DFT results

With r²SCAN+U, we obtain for VCaF6 (Fm-3m, No. 225) (element: K) an average binding energy of interstitial K of 3.79 eV atom⁻¹, a mean potassium intercalation potential of 3.79 V, a volumetric strain ΔV/V0 due to filling with K of 5.8 %, an energy above competing phases after full K insertion of 39 meV atom⁻¹ and a magnitude of the volume change per added K atom of 8.0 Å3. Calculations on K2WF7 (P21) (element: K) with r²SCAN+U yield an average binding energy of interstitial K of 3.10 eV atom⁻¹, a mean potassium intercalation potential of 3.10 V, a volumetric strain ΔV/V0 due to filling with K of -3.1 %, an inserted K per f.u. of 1 and an energy above competing phases after full K insertion of -48 meV atom⁻¹.